compound	space group	system	theory	remark	highest zone-center phonon frequency [cm-1]
rhombohedral Mg2HgZnSe4	R3m, no. 160	-	PBEsol	without LO-TO splitting	313
tetragonal WZnAl2	I-4m2, no. 119	biaxial ε_∥ = -1%, (001) plane	SOGGA	without LO-TO splitting	384
rhombohedral SiNH6F	R3m, no. 160	-	PBEsol+D3	without LO-TO splitting	2788
rhombohedral CaCu4As2	R-3m, no. 166	under +6.75% shear between [0001] and [1-100]	PET-OMAD-S (machine-learned potential)	without LO-TO splitting	239
trigonal Cd2HgZn3S6	P3m1, no. 156	biaxial ε_∥ = -1%, (10-10) plane	PBEsol	without LO-TO splitting	341
hexagonal MnFe3	P63/mmc, no. 194	-	HSE06	without LO-TO splitting	276
cubic K2ZrRuO6	Fm-3m, no. 225	-	PBEsol	without LO-TO splitting	829
Sc2RuPd	P4/mmm	-	HSE06	without LO-TO splitting	332
rhombohedral BaRh2Sb	R-3m, no. 166	-	MACE-MPA-0 (machine-learned potential)	without LO-TO splitting	184
rhombohedral Sc4In3N7	R3m, no. 160	-	r2SCAN	without LO-TO splitting	645
L12 Fe3Ga	-	under +3% shear between [001] and [110]	PBEsol	without LO-TO splitting	305
orthorhombic TaRh2B4	Immm, no. 71	under uniaxial strain of -1.5% in the [001] direction	r2SCAN	without LO-TO splitting	774